Zr3IrGa5 in P31m / DFT (PBEsol) / DOS near EF (about ±0.4 eV) 0.432 states/eV per atom
B2 TiRu(110) slab, 8.6 Å slab / PET-OMAD-S (machine-learned potential) / specific surface energy 2.61 J m⁻²
Sc2HfB6(10-10) slab in P6/mmm, 14.1 Å slab / HSE06 hybrid DFT / calculated electronic band gap 0.00 eV
Li4SrBi2 in R-3m / HSE12 / calculated electronic band gap 1.15 eV
Sc2SeS in P63/mmc, Br substituting for Se, 1 in 8 / HSE03 / DOS near EF (about ±0.4 eV) 0.356 states/eV per atom
ZrSeTe in C2/m / TM / DOS near EF (about ±0.2 eV) 0.121 states/eV per atom
ZrSn3S6Se2 in P3m1 / DD-r2SCANH / calculated widest DOS gap near the Fermi level EF 1.431 eV / calculated HOMO-LUMO gap 1.431 eV
PtAl4Ge, (101)-oriented film, film thickness ~14 Å, plane indexed on the ordered lattice / r2SCAN meta-GGA / DOS near EF (about ±0.2 eV) 0.211 states/eV per atom